DFT results

crystal; symmetry; system; functional; work function [eV]
Co5Te6; -; (10-11)-cut slab, approximately 11 Å thick; N12; 4.23
LaYIrGa; Amm2; (010) surface, 4.2 Å film; BLYP; 1.26